Calculated properties

formula, space group, case, functional, remark, result
WC, "P-6m2, #187", iridium in an interstitial position (Ir_i), RPBE on r2SCAN geometries, not checked against measurements, solution energy (against bulk Ir) 11.22 eV
Mo2N, "I4_1/amd, #141", sodium dopant on a molybdenum site (Na_Mo), PBEsol on r2SCAN geometries, "not checked against measurements; the host's order may not be its lowest; the perfect host can distort, which makes this less sure; may not be converged with the cell's size", solution energy (against bulk Na and bulk Mo) 0.67 eV